Simulation summary

[RPBE] Si DB with three C nearest neighbours near the interface of SiO2/4H-SiC, polar faces, 0.8 Å into the 4H-SiC from interface 1, the Si face, (0001), of 4H-SiC against SiO2, total charge 0, reaction: Si-H + H′2 → Si-H′ + HH′ (remark: one path at one site in one model; an end point may not be fully relaxed; the same calculation in HSE06 missed its lab check): saddle-point energy measured from the neutral passivated site and a gas-phase H2 molecule at infinite separation = 2.93 eV
[HISS] Hf3≡O• dangling bond near the a-HfO2/1L MoS2 interface, 1.4 Å into the amorphous HfO2 from interface 2, total charge 0, reaction: O-H + H′2 → O-H′ + HH′ (remark: one path at one site in one model; more than one step, with one saddle converged; not checked against measurements): saddle-point energy measured from the neutral passivated site and a gas-phase H2 molecule at infinite separation = 1.53 eV